Computed values

intermediate, In-As cleavage in In(OH)2(H2O)-AsH2 by H2O (aq), cluster model of InAs, no further explicit waters, etchant at 1 mol/L, hydrolysis; at this point: with the bond whole and no new group other than water on the metal by B3LYP-D4/C-PCM → distance between the central In and the leaving As 2.801 angstrom
third transition state for In–As bond cleavage in In(OH)2(H2O)-AsH2 (InAs cluster model) by HF in water, 6 further explicit waters, etchant at 1 mol/L, a path on which the metal first binds the new group; at this point: In-As breaks by B3LYP-D4/C-PCM → distance between the central In and the leaving As 3.696 angstrom, magnitude of the imaginary frequency ν‡ 92 cm^-1